DFT results

According to DFT (PBEsol), the Zn-In-Al compound ZnInAl3 (space group Cm) has a density of states within about 0.4 eV of the Fermi level of 0.398 states/eV per atom.
According to PET-MAD-S 1.6 (machine-learned potential), InAl2PAs2 (space group I-4m2) (uniaxial strain ∥ [110]: -3%) has a mean lattice thermal conductivity at 300 K of 20.71 W/(m K), a lattice thermal conductivity across the c axis at 300 K of 24.19 W/(m K) and a mean lattice thermal conductivity at 300 K with a single isotope of each element of 20.74 W/(m K).